Simulation summary

Q: What does DFT (PBEsol) give for ordered Hg0.75Mg0.25S (space group #38) (+2.4% shear strain between [001] and [010]) (remark: doubtful: the gap is so narrow that the bands may be crossed or inverted)?
A: The theoretical bandgap is 0.08 eV.

Q: What does DFT (PBEsol) give for PbMn4Se2Te3 (space group I-4m2)?
A: The cell volume per atom is 30.0 Å³/atom.

Q: What does DFT (PBEsol) give for CaPdP (space group #194) (on the lattice of SrPdP)?
A: The incompressibility is 60 GPa.

Task: estimate the HSE03 result for Hf2ZrSe4Te2 (space group #164) (+1.5% biaxial strain in the (0001) plane, other dimensions held) (remark: doubtful: the smearing may have much effect on the result).
Answer: theoretical minimum direct band gap 0.679 eV

Task: estimate the MACE-MPA-0 (machine-learned potential) result for Ta4Co (space group #87).
Answer: lowest zone-center optical phonon frequency (negative if imaginary) 88.63 cm^-1

Q: What does MS2 give for CdSiF6 (space group #148)?
A: The cell volume per atom is 12.6 Å³/atom.

Task: estimate the DFT (PBEsol) result for LiScSn2O6 (space group #146).
Answer: static relative permittivity 14.4

Q: What does r²SCAN+rVV10 give for LiVBr4 (space group #10) (spins 120° spiral)?
A: The net magnetization is 0.00 Bohr magnetons per atom.